Calculated properties

[LDA] trigonal SbGa₃N₂As₂ [P3m1]: density of states within about 0.2 eV of the Fermi level = 0.211 states/eV per atom
[PET-OMat-S (machine-learned potential)] rhombohedral InGa₃P₂Sb₂ [R3m]: volume = 26.7 Å³ per atom
[HSE06] GaAl4PAs4 [Imm2]: longitudinal speed of sound in a polycrystal = 6.087 km/s, transverse speed of sound in a polycrystal = 3.506 km/s, elastic Debye temperature = 411.1 K
[PBEsol] orthorhombic Y₂Zn₂Al₄SiGe [Amm2]: energy of formation = -0.40 eV per atom
[PET-MAD-S 1.6 (machine-learned potential)] trigonal GaAl₂As₃ [P3m1], under biaxial strain of -1% in the (101̄0) plane: volume = 22.6 Å³ per atom
[PBEsol] cubic CaAg₂La [Fm3̄m]: density of states within about 0.2 eV of the Fermi level = 0.776 states/eV per atom, mean Fermi velocity = 4.150 10⁵ m/s, Drude plasma energy (mean over directions) = 4.331 eV, resistivity times mean free path, ρλ (mean over directions) = 13.11 10⁻¹⁶ Ω m²
[HSE06] tetragonal V₄CrFe [P4/mmm], under biaxial strain of +2% in the (001) plane: calculated band gap = 0.00 eV
[SCAN+rVV10] rhombohedral BaSrSeTe [R3m]: hole mass (harmonic mean over directions) = 0.466 m_e